Calculations on LiN2Ta [Fd-3m] with r²SCAN yield a crystallographic density Dx of 8.65 g cm⁻³, a decomposition energy (negative if stable) of 52 meV per atom and a cohesive energy Ec of 6.00 eV/atom.
Calculations on KNaPb2Se3 [Cc] with r2SCAN+rVV10 yield a crystallographic density Dx of 5.27 g cm⁻³, a decomposition energy (negative if stable) of 61 meV per atom and a cohesive energy Ec of 3.22 eV/atom.
With r2SCAN+rVV10, we obtain for BaHg2O4Sr [C2/m] a crystallographic density Dx of 6.64 g cm⁻³, a decomposition energy (negative if stable) of 6 meV per atom and a cohesive energy Ec of 3.96 eV/atom.
With r²SCAN, we obtain for LuOF [I41md] a crystallographic density Dx of 7.11 g cm⁻³, a decomposition energy (negative if stable) of 217 meV per atom and a cohesive energy Ec of 6.61 eV/atom.
With r2SCAN+rVV10, we obtain for Sc2Bi [P4/nmm] a crystallographic density Dx of 6.82 g cm⁻³, a decomposition energy (negative if stable) of -28 meV per atom, a cohesive energy Ec of 4.34 eV/atom and a Fermi-level density of states of 0.63 per eV per atom.
With r²SCAN, we obtain for NaTlS2 [P63/mmc] a crystallographic density Dx of 5.35 g cm⁻³ and a cohesive energy Ec of 2.93 eV/atom.
Calculations on AsCdNa [Pnma] with r²SCAN yield a crystallographic density Dx of 5.14 g cm⁻³, a decomposition energy (negative if stable) of -99 meV per atom and a cohesive energy Ec of 2.18 eV/atom.
With GGA-PBE, we obtain for NaScS2 [R-3m] a crystallographic density Dx of 2.69 g cm⁻³ and a cohesive energy Ec of 4.59 eV/atom.